Simulation summary

When LaRuSi2 in P2_1/m, No. 11 is calculated with PBEsol, at 300 K with vibrations, the vibrationally corrected PBEsol equilibrium volume at 300 K is 18.83 Å^3/atom.
When RaIrSb in P2_13, No. 198 is calculated with DFT-PBEsol, the density ρ is 10.14 g/cm3 and the N(E_F) is 0.25 per eV per atom.